Calculated properties

BrCl2Cs2I3Pb2 in Amm2, no. 38 by AM05 → mean electron mass 0.19 m_e
Hg6SSeTe4 in P3m1, no. 156 by BEEF-vdW (remark: doubtful: it includes the strain energy of another functional's geometry) → energy of formation 0.00 eV/atom
RuW3 in Pm-3n, no. 223 by HSE → theoretical band gap 0.00 eV
CuSe3SrY in P2_1/m, no. 11 by r²SCAN → density 5.184 g/cm³, mean distance to the nearest neighbour 2.715 Å, lattice constant a 8.558 Å, lattice constant b 4.074 Å, lattice constant c 9.024 Å, β of the conventional cell 103.8 °
Ag2Al2TeSe3 in Pm by HSEsol → theoretical band gap 0.68 eV
Ge2SSeTe2 in C2, no. 5 by GGA-PBEsol → bulk modulus 20 GPa
KGeSb in P63mc by TASK → mean electron mass 0.11 m_e
HfOTi2 in Cmmm, no. 65 by HSE → density of states within about 0.2 eV of the Fermi level 0.384 states/eV per atom, mean Fermi velocity 4.260 10⁵ m/s